Calculated properties

With r²SCAN+rVV10 shifted to the HSE06 gap, we obtain for CsBa2PaS5 (space group Immm, orthorhombic) a refractive index at long wavelengths of 2.20, an electronic permittivity of 4.85, a refractive index at 589 nm of 2.36, a birefringence at long wavelengths of 0.093, a birefringence at 589 nm of 0.104 and an onset of direct absorption at 1 per μm of 2.77 eV.
With r²SCAN+rVV10 shifted to the HSE06 gap, we obtain for Tl6SnCl8 (space group R-3, rhombohedral) a refractive index at long wavelengths of 2.13, an electronic permittivity of 4.52, a refractive index at 589 nm of 2.23, a birefringence at long wavelengths of 0.011, a birefringence at 589 nm of 0.017 and a Abbe number of 15.
Calculations on Li2ZnSiTe4 (space group I-4, tetragonal) with r²SCAN+rVV10 shifted to the HSE06 gap yield a refractive index at long wavelengths of 2.54, an electronic permittivity of 6.44, a refractive index at 589 nm of 2.77, a birefringence at long wavelengths of 0.029, a birefringence at 589 nm of 0.059 and an onset of direct absorption at 1 per μm of 2.88 eV.
With r²SCAN shifted to the HSE06 gap, we obtain for Ba2Ta2O7 (space group Imma, orthorhombic) a refractive index at long wavelengths of 2.06, an electronic permittivity of 4.23, a refractive index at 589 nm of 2.11, a birefringence at long wavelengths of 0.039, a birefringence at 589 nm of 0.044 and a Abbe number of 31.
With r²SCAN+rVV10 shifted to the HSE06 gap, we obtain for TlZnInCl4 (space group P21/m) a refractive index at long wavelengths of 2.01, an electronic permittivity of 4.04, a refractive index at 589 nm of 2.08, a birefringence at long wavelengths of 0.067, a birefringence at 589 nm of 0.076 and a Abbe number of 19.
With r²SCAN+rVV10 shifted to the HSE06 gap, we obtain for Y3BiSe6 (space group P21/m) a refractive index at long wavelengths of 2.96, an electronic permittivity of 8.77, a refractive index at 589 nm of 3.41, a birefringence at long wavelengths of 0.076, a birefringence at 589 nm of 0.115 and an onset of direct absorption at 1 per μm of 2.32 eV.
With r²SCAN+rVV10 shifted to the HSE06 gap, we obtain for Fr2KYI6 (space group Fm-3m, cubic) a refractive index at long wavelengths of 1.84, an electronic permittivity of 3.40, a refractive index at 589 nm of 1.90, a Abbe number of 21, an onset of direct absorption at 1 per μm of 4.52 eV and a calculated onset above band gap of 0.21 eV.
Calculations on AgFeCl3 (space group C2/m, monoclinic) with r²SCAN+U+rVV10 shifted to the HSE06 gap yield a refractive index at long wavelengths of 2.00, an electronic permittivity of 3.99, a refractive index at 589 nm of 2.05, a birefringence at long wavelengths of 0.114, a birefringence at 589 nm of 0.133 and a Abbe number of 24.
Calculations on C18H36F6N4NiO6S4 (space group P-1, triclinic) with r²SCAN+rVV10 shifted to the HSE06 gap yield a refractive index at long wavelengths of 1.61, an electronic permittivity of 2.59, a refractive index at 589 nm of 1.63, a birefringence at long wavelengths of 0.045, a birefringence at 589 nm of 0.048 and a Abbe number of 55.
With r²SCAN shifted to the HSE06 gap, we obtain for InCr5Se8 (space group C2/m, monoclinic) a refractive index at long wavelengths of 3.56, an electronic permittivity of 12.7, a refractive index at 589 nm of 3.56, a birefringence at long wavelengths of 0.221, a birefringence at 589 nm of 0.889 and an onset of direct absorption at 1 per μm of 1.16 eV.
Calculations on GdFePoO6 (space group P-31c) with r²SCAN+U shifted to the HSE06 gap yield a refractive index at long wavelengths of 2.11, an electronic permittivity of 4.46, a refractive index at 589 nm of 2.20, a birefringence at long wavelengths of 0.107, a birefringence at 589 nm of 0.123 and an onset of direct absorption at 1 per μm of 3.11 eV.
With r²SCAN+rVV10 shifted to the HSE06 gap, we obtain for Na3Ac2PuSe6 (space group C2/m, monoclinic) a refractive index at long wavelengths of 2.16, an electronic permittivity of 4.67, a refractive index at 589 nm of 2.24, a birefringence at long wavelengths of 0.115, a birefringence at 589 nm of 0.135 and a Abbe number of 20.
Calculations on Li5CoH8 (space group Cmmm, orthorhombic) with r²SCAN shifted to the HSE06 gap yield a refractive index at long wavelengths of 1.80, an electronic permittivity of 3.24, a refractive index at 589 nm of 1.84, a birefringence at long wavelengths of 0.020, a birefringence at 589 nm of 0.024 and a Abbe number of 26.
Calculations on La2GeBrCl (space group P3m1, trigonal) with r²SCAN+rVV10 shifted to the HSE06 gap yield a refractive index at long wavelengths of 3.23, an electronic permittivity of 10.4, a refractive index at 589 nm of 2.89, a birefringence at long wavelengths of 0.649, a birefringence at 589 nm of 1.066 and an onset of direct absorption at 1 per μm of 0.88 eV.
With r²SCAN+U shifted to the HSE06 gap, we obtain for SrMo2(PO4)3 (space group P-1, triclinic) a refractive index at long wavelengths of 1.81, an electronic permittivity of 3.29, a refractive index at 589 nm of 1.81, a birefringence at long wavelengths of 0.104, a birefringence at 589 nm of 0.124 and an onset of direct absorption at 1 per μm of 1.55 eV.
Calculations on Li2YbGeO2S2 (space group C2) with r²SCAN shifted to the HSE06 gap yield a refractive index at long wavelengths of 2.12, an electronic permittivity of 4.49, a refractive index at 589 nm of 2.28, a birefringence at long wavelengths of 0.072, a birefringence at 589 nm of 0.083 and an onset of direct absorption at 1 per μm of 2.53 eV.